First-principles data

Si2CGe (Pmn2_1) was studied in revPBE+D3(BJ) (remark: doubtful: it includes the strain energy of another functional's geometry), where its heat of formation equals 0.1 eV atom⁻¹.
ordered Zn0.5Cd0.5Ge0.5Si0.5O3 (R3) was studied in SevenNet-0+D3(BJ) (machine-learned potential), where its heat of formation equals -1.9 eV atom⁻¹.
Within rev-vdW-DF2, ordered Si0.75Ge0.25PBr (C2) is found to have a heat of formation of -0.1 eV atom⁻¹.
CrIrCoPb (F-43m) was studied in DFT (PBE), where its heat of formation equals 0.4 eV atom⁻¹.
TlAlSSe (R3m) was studied in PET-OMAD-S (machine-learned potential), where its heat of formation equals -0.7 eV atom⁻¹.
RbLi4La (P6/mmm) was studied in PW91 (remark: doubtful: it includes the strain energy of another functional's geometry), where its heat of formation equals 0.2 eV atom⁻¹.
Ge2BiSbSe5 (Cm) was studied in DFT (PBEsol) (remark: doubtful: it includes the strain energy of another functional's geometry), where its heat of formation equals -0.2 eV atom⁻¹.
Within r2SCAN meta-GGA, MgCd4HgSe4S2 (Cm) is found to have a heat of formation of -0.8 eV atom⁻¹.
Cd3Zn5S8 (Pm) was studied in DFT (PBE) (remark: doubtful: it includes the strain energy of another functional's geometry), where its heat of formation equals -0.7 eV atom⁻¹.
TiCoCuAl (P4mm) was studied in RPBE, where its heat of formation equals -0.3 eV atom⁻¹.
CrPI (R3m) was studied in DFT-LDA (remark: doubtful: it includes the strain energy of another functional's geometry), where its heat of formation equals 0.0 eV atom⁻¹.
Within PET-OMAD-S (machine-learned potential), FeSi-type RuGe is found to have a heat of formation of -0.3 eV atom⁻¹.
ordered Hg0.5Zn0.5S (Cm) was studied in DFT (PBE) (remark: doubtful), where its heat of formation equals -0.4 eV atom⁻¹.
Within PBE+D3(BJ), HfPt2Se2S3Te (Cm) is found to have a heat of formation of -0.7 eV atom⁻¹.
Pd3PtGe2Si2 (Pm) was studied in DFT (PBE) (remark: doubtful: it includes the strain energy of another functional's geometry), where its heat of formation equals -0.5 eV atom⁻¹.
Within MACE-MPA-0 (machine-learned potential), V2HfSi (Fm-3m) is found to have a heat of formation of -0.2 eV atom⁻¹.
Within r2SCAN meta-GGA, WVO4 (P2_1) is found to have a heat of formation of -2.4 eV atom⁻¹.
TiO2(B) (C2/m) was studied in vdW-DF-cx (remark: doubtful: it includes the strain energy of another functional's geometry), where its heat of formation equals -3.3 eV atom⁻¹. Measurements on TiO2 (phase not stated) find a formation enthalpy of -224.6 kcal/mol.
Within DFT (PBE), ScAlCl6 (R-3) is found to have a heat of formation of -1.7 eV atom⁻¹.
VCoNiSi3 (R3m) was studied in MACE-MPA-0 (machine-learned potential), where its heat of formation equals -0.4 eV atom⁻¹.
Within MACE-MPA-0+D3(BJ) (machine-learned potential), GaAlO3 (R-3) is found to have a heat of formation of -2.7 eV atom⁻¹.
Hf3Si2 (P4/mbm) was studied in SevenNet-0 (machine-learned potential), where its heat of formation equals -0.8 eV atom⁻¹.
Mn2IrCoGe2 (P-6m2) was studied in DFT (PBEsol), where its heat of formation equals -0.2 eV atom⁻¹.
Within r2SCAN meta-GGA, Ta3CN2 (Cm) is found to have a heat of formation of -1.0 eV atom⁻¹.